r2SCAN0 run on Sc₄Al₃GaO₁₂ (R3, rhombohedral) (remark: doubtful: it includes the strain energy of another functional's geometry) finished: energy relative to the composition-weighted average of ScGaO₃ and ScAlO₃ in their R32 forms = 0.123 meV atom⁻¹